First-principles data

Crystal & Space group & System & Functional & Remark & Result \\
\hline
Mn$_{2}$Ga$_{2}$Ge & C2/m, No. 12 & - & DFT-r2SCAN & - & B$_{0}$ 71 GPa \\
Ca$_{3}$InO & P6$_{3}$/mmc, No. 194 & - & DFT-r2SCAN & - & imaginary part of the interband dielectric function at 3 eV 5.5; imaginary part of the interband dielectric function at 5 eV 5.0 \\
TiF$_{4}$ (titanium tetrafluoride) & Pnma, No. 62 & - & r2SCAN+rVV10 & - & valence-band separation E$_{v1}$ − E$_{v2}$ 0.00 eV \\
SiAs$_{2}$Te$_{4}$ & R$\bar{3}$m, No. 166 & - & r2SCAN+rVV10 & - & colour parameter L* 90; a* coordinate in CIELAB color space -2; CIELAB yellow-blue coordinate b* -3; CIE 1976 a,b chroma 4 \\
Chevrel-phase SnMo$_{6}$S$_{8}$ & - & - & DFT-r2SCAN & - & ω$_{p}$ 1.62 eV; v$_{F}$,rms 1.62 ×10⁵ m/s; λ × ρ$_{0}$ 33.1 ×10⁻¹⁶ Ω m²; minimum plasma frequency 1.49 eV; maximum plasma energy ħω_p 1.84 eV; ρλ along the most favorable axis 27.5 ×10⁻¹⁶ Ω m² \\
HfRh$_{3}$Ge$_{2}$ & P6$_{3}$/mmc, No. 194 & - & DFT-r2SCAN & - & orbital-resolved DOS at E$_{F}$ for Hf 5d (eV⁻¹ per Hf atom) 0.47; orbital-resolved DOS at E$_{F}$ for Rh 4d (eV⁻¹ per Rh atom) 0.20; orbital-resolved DOS at E$_{F}$ for Ge 4s (eV⁻¹ per Ge atom) 0.024; orbital-resolved DOS at E$_{F}$ for Ge 4p (eV⁻¹ per Ge atom) 0.14 \\
KTlFeCl$_{5}$ & C2/c, No. 15 & - & DFT-HSE06 & - & calculated minimum direct band gap 2.75 eV; calculated E$_{g}$^SOC 2.72 eV \\
Sr2Mg2Cu & C2/c & - & DFT-r2SCAN & - & ΔH$_{f}$ 0.01 eV/atom \\
Tl$_{2}$HgMnCl$_{6}$ & C2/m, No. 12 & - & r2SCAN+U+rVV10 & - & ΔH$_{f}$ -1.19 eV/atom \\
Sr$_{3}$Ga$_{2}$As$_{4}$ & C2/m, No. 12 & - & r2SCAN+rVV10 & elastically unstable & stiffness matrix element C$_{46}$ 10.5 GPa \\
ZnCrTi(PO$_{4}$)$_{3}$ & R3c, No. 161 & - & r2SCAN+U & - & ⟨q$_{Bader}$⟩(Zn) 1.48 e; ⟨q$_{Bader}$⟩(Cr) 2.02 e; ⟨q$_{Bader}$⟩(Ti) 2.48 e; ⟨q$_{Bader}$⟩(P) 3.91 e; ⟨q$_{Bader}$⟩(O) -1.47 e \\
Tl$_{2}$AgBaBr$_{5}$ & Cmc2$_{1}$, No. 36 & - & r2SCAN+rVV10 & - & per-atom electron population of the occupied Tl(6s) states 1.9; Tl 6s-band center vs. VBM (occupied states) -3.66 eV; per-atom electron population of the occupied Tl(6p) states 0.9; per-atom electron population of the occupied Ag(4d) states 9.9; Ag 4d-band center vs. VBM (occupied states) -2.27 eV; per-atom electron population of the occupied Ba(5p) states 6.0 \\
Ba8Pt2Au3 & C2/m & - & DFT-r2SCAN & - & average volume per atom 43.9 A^3/atom \\
Tl2ZnPu3O12 & C2/m & - & DFT-r2SCAN & - & electron effective mass 8.60 m_e \\
CoPtIrO$_{6}$ & P$\bar{3}$1c, No. 163 & 193Ir nuclear gamma resonance (NGR) spectrum & DFT-r2SCAN & - & Ir Mössbauer shift δ (w.r.t. Ir metal) 0.41 mm/s \\
Pd6Au5Bi & Immm & - & DFT-r2SCAN & - & ρ × λ (worst axis) 20.1 ×10⁻¹⁶ Ω m² \\